Crystal  Space group  Theory  Remark  ΔE_mix vs. Cmmm TiV5 and Cmmm HfV5 [meV atom⁻¹]
ordered Hf0.5Ti0.5V5  C2/m  r2SCAN  doubtful: the cell and its end members may not have kept one structure  3.979